| Formula | Space group | System | Theory | Result |
|---|---|---|---|---|
| rhombohedral Mg₂Pb₅S₄Se₃ | R3m | neutral native selenium interstitial, simulation box of 42 atoms | GGA-PBEsol | calculated largest energy gap near the Fermi level 0.384 eV; calculated gap between the highest occupied and lowest unoccupied levels 0.384 eV |
| La2AsSe | I41/amd | Sb substituting for As, 1 in 8 | r2SCAN meta-GGA | N(E) within ~0.4 eV of EF 0.421 states/eV per atom |
| Ta3Si | P1 | Ti substituting for Ta (4-fold site), 1 in 24 | r2SCAN+D3(BJ)-ATM | N(E) within ~0.4 eV of EF 0.614 states/eV per atom |
| monoclinic Sb₆STe₈ | Cm | 2D sheet, number of layers: 2 | HSE06+D3 | calculated band gap Eg 0.79 eV |